DFT results

## zinc-blende Si₀.₅Ge₀.₅, Ge vacancy (V_Ge), an ordered alloy, charge -3, spin 1/2, about C2v symmetry, nucleus: Ge with 4 Si at 2.40 to 2.43 Å, 6.51 Å from the atom with the most spin, mean of 2 alike
PBEsol on HSE06 geometries results
remark: a lower, rearranged state exists; the state is in doubt; the isotropic part lacks core polarization
⁷³Ge Fermi contact hyperfine interaction: -3.56 MHz
⁷³Ge dipolar hyperfine constant T (A∥ = a_iso + 2T): -0.91 MHz

## rutile GeO₂, O-site N (N_O), charge +2, spin 1/2, about C1 symmetry, nucleus: Ge with 5 O at 1.76 to 2.18 Å and 1 N at 1.86 Å, 1.86 Å from the atom with the most spin
PBEsol on HSE06 geometries results
remark: this charge is never the stable one; the isotropic part lacks core polarization
⁷³Ge Fermi contact hyperfine interaction: 11.7 MHz
⁷³Ge dipolar hyperfine constant T (A∥ = a_iso + 2T): 0.14 MHz